| crystal | case | theory | remark | result |
|---|---|---|---|---|
| displacement of H$_{2}$O from neutral [NiF$_{2}$(H$_{2}$O)$_{4}$] by F⁻ in water to give the [NiF$_{3}$(H$_{2}$O)$_{3}$]⁻ anion | - | PBE0-D3(BJ)/SMD//B3LYP-D4 with 12 explicit outer waters | the same calculation in ωB97M-V/SMD missed its lab check; the method's mean absolute error on like measurements is 2.2 log units | log K for binding at 25 °C -1.6 |
| formation of [Cu(C$_{2}$H$_{4}$NO$_{2}$)(H$_{2}$O)$_{4}$]⁺ from [Cu(H$_{2}$O)$_{6}$]²⁺ and C$_{2}$H$_{4}$NO$_{2}$⁻ with release of 2 H$_{2}$O in aqueous solution | ligand, in any protonation state: glycinate | r2SCAN-D4/SMD//B3LYP-D4 with no outer waters | the same calculation in ωB97M-V/SMD missed its lab check; the method's mean absolute error on like measurements is 8.8 log units | log K for binding at 25 °C 19.9 |
| reaction [Cu(NH$_{2}$OH)(H$_{2}$O)$_{5}$]²⁺ + NH$_{2}$OH ⇌ [Cu(NH$_{2}$OH)$_{2}$(H$_{2}$O)$_{4}$]²⁺ + H$_{2}$O in aqueous solution | ligand, in any protonation state: hydroxylamine | r2SCAN-D4/SMD//B3LYP-D4 with no outer waters | the same calculation in ωB97M-V/SMD missed its lab check; the method's mean absolute error on like measurements is 8.8 log units | log K for binding at 25 °C 5.6 |
| formation of [In(CH$_{5}$N)(H$_{2}$O)$_{5}$]³⁺ from [In(H$_{2}$O)$_{6}$]³⁺ and CH$_{5}$N in water with loss of H$_{2}$O | ligand, in any protonation state: methylamine | ωB97M-V/SMD//B3LYP-D4 with no outer waters | this method missed its lab check; the method's mean absolute error on like measurements is 8.1 log units | log K for binding at 25 °C 6.7; standard Gibbs free energy of reaction at 25 °C -38.0 kJ mol⁻¹ |
| the aqueous equilibrium [Zn(H2O)6]²⁺ + NH2OH ⇌ [Zn(NH2OH)(H2O)5]²⁺ + H2O | ligand, in any protonation state: hydroxylamine | ωB97M-V/SMD//B3LYP-D4 with 12 explicit outer waters plus a DLPNO-CCSD(T) correction found without them | the same calculation in ωB97M-V/SMD missed its lab check; the method's mean absolute error on like measurements is 2.3 log units | log K for binding at 25 °C 1.5 |
| aqueous-phase complex formation equilibrium [Al(H$_{2}$O)$_{6}$]³⁺ + C$_{6}$H$_{5}$O⁻ ⇄ [Al(C$_{6}$H$_{5}$O)(H$_{2}$O)$_{5}$]²⁺ + H$_{2}$O | ligand, in any protonation state: phenolate | r2SCAN-D4/SMD//B3LYP-D4 with no outer waters | the same calculation in ωB97M-V/SMD missed its lab check; the method's mean absolute error on like measurements is 8.8 log units | log K for binding at 25 °C 15.5 |
| reaction [Hg(H$_{2}$O)$_{6}$]²⁺ + C$_{3}$H$_{4}$N$_{2}$ ⇌ [Hg(C$_{3}$H$_{4}$N$_{2}$)(H$_{2}$O)$_{5}$]²⁺ + H$_{2}$O in aqueous solution | ligand, in any protonation state: imidazole | DLPNO-CCSD(T)/CBS//B3LYP-D4 plus ωB97M-V/SMD solvation with no outer waters | the same calculation in ωB97M-V/SMD missed its lab check; the method's mean absolute error on like measurements is 9.5 log units | log K for binding at 25 °C 9.5 |
| reaction [Pt(H$_{2}$O)$_{4}$]²⁺ + C$_{3}$H$_{4}$N$_{2}$ ⇌ [Pt(C$_{3}$H$_{4}$N$_{2}$)(H$_{2}$O)$_{3}$]²⁺ + H$_{2}$O in aqueous solution | ligand, in any protonation state: imidazole | PBE0-D3(BJ)/SMD//B3LYP-D4 with no outer waters | the same calculation in ωB97M-V/SMD missed its lab check; the method's mean absolute error on like measurements is 8.8 log units | log K for binding at 25 °C 16.7 |